DFT-PBE predicts that HgZnSe2 [R3m] (+0.8% biaxial strain in the (11-20) plane) has a theoretical electronic band gap of 0.0 eV.

GW (G₀W₀@PBEsol) gives ordered Sn0.5Si0.5O2 [No. 7] a theoretical electronic band gap of 5.2 eV.

DFT-r2SCAN predicts that ordered In0.75Ga0.25Sb [No. 215] has a theoretical electronic band gap of 0.0 eV.

PW91 predicts that Sc4InN5 [R-3m] (+1.6% biaxial strain in the (0001) plane, other dimensions held) has a theoretical electronic band gap of 0.5 eV.